Computed values

At the r²SCAN+rVV10 level, the (100) surface of Pb4SnTe5 in I4/mmm (9.1 Å film) shows an ionization potential of 4.66 eV. According to DFT (r2SCAN), Ru substituting for Mo in MoN in P3m1 (1 in 18) has a density of electronic states g(E) within roughly 0.4 eV on either side of the Fermi level of 0.497 states/eV per atom. According to hybrid DFT (HSE06), Co₂Pt₂Ni₅ in C2/m (remark: doubtful: it includes the strain energy of another functional's geometry) has a ΔEf of -0.24 eV per atom. At the BEEF-vdW level, a (100)-oriented surface of MgZn₂S₂Se in Imm2 (9.7 Å slab) shows an ionization potential of 6.17 eV. At the DFT (r2SCAN) level, Cu₄P₄As₇N in P1 shows an average distance between As and its 2 nearest neighbours of 2.323 Å. At the DFT (LDA) level, the (001) surface of Ta2MoGe2Si4 in C2 (19.8 Å film) (remark: doubtful: it includes the strain energy of another functional's geometry) shows a surface energy γ of 2.24 J m-2. At the HSE12 level, the (101) surface of CuAlSe2 in P42/m (4.2 Å film) shows an ionization potential of 6.24 eV. At the hybrid DFT (HSE06) level, a neutral Br vacancy (site 1 of 2) in CsSnFBr2 in P-1 (30-atom cell) shows a theoretical width of the largest electronic gap close to EF of 1.970 eV, a theoretical HOMO-LUMO energy gap ΔEHL of 1.354 eV, a net spin magnetization integrated over the cell of 1 Bohr magnetons and a highest spin moment of any atom of 0.092 Bohr magnetons. At the r²SCAN+D3(BJ)-ATM level, a neutral Ca interstitial in CaIn2Ga2 in I4/mmm (25-atom cell, from the pure elements) shows a formation enthalpy of 1.60 eV. According to DFT (r2SCAN), a neutral Si vacancy in SrAl3Si in I4mm (45-atom cell, from the pure elements) has a formation enthalpy of 1.02 eV. At the DFT (r2SCAN) level, the (11-20) surface of CoNi2Zn in R-3m (7.5 Å film) shows a theoretical VBM–CBM gap of 0.00 eV. According to DFT (r2SCAN), Zn substituting for Al (site 3 of 3) in BaSc4Al5 in P4/mmm (1 in 20) has a ΔE_sub of 0.08 eV. At the DFT (PBEsol) level, neutral In(Ti) (14-fold site) in Ti₅InGa₂ in I4/mcm (supercell size: 32 atoms) shows a density of electronic states g(E) within roughly 0.4 eV on either side of the Fermi level of 1.160 states/eV per atom. At the hybrid DFT (HSE06) level, SrNiAs₂ in Cmcm shows a theoretical VBM–CBM gap of 0.00 eV. According to hybrid DFT (HSE06), Cl(Se) (site 1 of 3) in a sheet of In₆TeS₂Se₃ (16.7% Cl substitution) (remark: doubtful) has a work function Φ of 4.02 eV. According to HISS, Mg₂Ir₃Sb in P-3m1 has a theoretical VBM–CBM gap of 0.00 eV. At the DFT (PBEsol) level, a (010)-oriented surface of La₃Ru₂Cu₄ in C2/m (4.2 Å slab) shows a surface energy γ of 1.15 J m-2. At the PBEsol+DMFT level, Tl₂CrFI₃ in Immm shows a max. long-lived d moment (PM state) of 3.929 Bohr magnetons and a maximum short-time (τ = 0) d-shell moment of 3.966 Bohr magnetons. According to DFT (PBEsol), Li4Ga4S4Te3Se in P1 has a volume of 23.4 A^3/atom. According to r²SCAN+SOC, a (110)-oriented surface of VRh₂Ga in P4/mmm (3.9 Å slab) has a surface energy γ of 2.20 J m-2. At the DFT (r2SCAN) level, Sn substituting for Ga (site 2 of 2) in Ga3Al5P8 in Amm2 (1 in 6) shows a unit cell dimension a of 3.884 Å, a unit cell dimension b of 7.827 Å, a unit-cell parameter c of 21.85 Å, an avg. dopant–NN distance (4 neighbors) of 2.548 Å and a relative change in volume per atom of 1.507 %. According to DFT (LDA), Y₃CBi in P4/mbm (remark: doubtful: it includes the strain energy of another functional's geometry) has a ΔEf of -0.64 eV per atom. According to DFT (r2SCAN), the (001) surface of NiAu2Zn2 in C2/m (5.3 Å film) has a surface energy γ of 0.81 J m-2. At the DFT (PBEsol) level, ScNi4Au in F-43m shows a ΔEf of -0.42 eV per atom. According to hybrid DFT (HSE06), neutral Va(Mo) in double perovskite LiLa₂MoO₆ (supercell size: 40 atoms) has a mean outward relaxation of the nearest neighbours around the defect of 0.190 Å and a maximum atomic displacement in the host lattice of 0.613 Å. According to DFT (r2SCAN), a (010)-oriented surface of ordered InAs₀.₄Sb₀.₆ in Cm (6.7 Å slab) has an ionization potential of 4.93 eV. At the hybrid DFT (HSE06) level, a neutral Cd vacancy in MgCdS2 in P-4m2 (32-atom cell) shows a theoretical width of the largest electronic gap close to EF of 2.440 eV, a theoretical HOMO-LUMO energy gap ΔEHL of 0.243 eV, a net spin magnetization integrated over the cell of 2 Bohr magnetons and a highest spin moment of any atom of 0.331 Bohr magnetons. At the EAM (force field) level, Ti6CoNi2Pd3 in Cmmm (remark: doubtful: it relaxed to a cell whose proportions differ from the given one's by over 8%) shows a B0 of 127 GPa. At the EAM (force field) level, Ta₂WAu in Ama2 shows a volume of 18.1 A^3/atom. According to r²SCAN+SOC, Ge substituting for In in Mg2La3In in C2/m (1 in 4) has a density of electronic states g(E) within roughly 0.4 eV on either side of the Fermi level of 0.862 states/eV per atom. At the BEEF-vdW level, UGeTe in I4/mmm shows a density of electronic states g(E) within roughly 0.4 eV on either side of the Fermi level of 1.721 states/eV per atom, a spin polarization around the Fermi energy of 78.33 % and a highest spin moment of any atom of 1.990 Bohr magnetons. As measured, it has an ordered moment of 1.5 μB (UGeTe type, for U). At the DFT (r2SCAN) level, O(C) (site 2 of 5) in 15R-SiC (substitution level 1/35) shows a ΔE_sub of 0.67 eV.